Computed values

Mg2CoV2O8 (Cmce) by derived from displacements and Berry phases for the dielectric response (r2SCAN+U) -> frequency of the softest polar mode 226 1/cm
Pd5In2 (Ibam) by r2SCAN -> E_p,mid/E_p,max of the three principal plasma energies 0.98, solar absorptivity of a planar surface 35 %, daylight transmittance at a film thickness of 10 nm 28 %, negative of the ratio of the real to the imaginary part of the permittivity at 633 nm 0.49, spectral reflectance at 633 nm 62 %, variation of reflectance R with polarisation at 633 nm 6 points
inverse perovskite Ba3PbO (Pm-3m) by r2SCAN -> formation energy -1.6 eV/atom
MgPd4Pt (Cmmm) by r2SCAN, from the Fermi surface -> direction-averaged plasma frequency 4.44 eV
HfTaN2 (P4/mmm) by r2SCAN -> E_p,mid/E_p,max of the three principal plasma energies 1, solar absorptivity of a planar surface 10 %, daylight transmittance at a film thickness of 10 nm 40 %, negative of the ratio of the real to the imaginary part of the permittivity at 633 nm 4.24, spectral reflectance at 633 nm 91 %, variation of reflectance R with polarisation at 633 nm 8 points
ZnGeAsP (I212121) by an optimally tuned hybrid with spin-orbit coupling -> computed energy band gap 1.6 eV
rhombohedral lanthanum tungsten nitride, temperature: 300 by Boltzmann equation in PET-OMat, on a structure that the potential relaxed and DFT didn't -> average lattice thermal conductivity at room temperature from the Boltzmann transport equation with a machine-learned potential 4.79 W/(m K), BTE-calculated κ_latt in the direction of easiest heat flow at room temperature (ML interatomic potential) 4.86 W/(m K), lowest directional lattice thermal conductivity at room temperature from the Boltzmann transport equation with a machine-learning interatomic potential 4.76 W/(m K), κ_L anisotropy (max/min) at room temperature from the phonon BTE with an ML potential 1.02, κ_L,avg (300 K, isotopically pure, BTE, MLIP) 4.80 W/(m K), mean frequency-normalised phonon linewidth at room temperature from MLIP-based Boltzmann transport 2.50 %
C15 HfW2 by the bands' velocities (r2SCAN, with PBEsol's spin-orbit correction) -> Drude plasma energy at the r2SCAN level, with any correction for the spin-orbit interaction 4.56 eV